ZnMoN2 in P63/mmc, under biaxial strain of -0.75% in the (10-10) plane | PET-MAD-S 1.6+D3(BJ) (machine-learned potential) | lowest ω_opt(Γ) (< 0 if imaginary) 81.27 cm^-1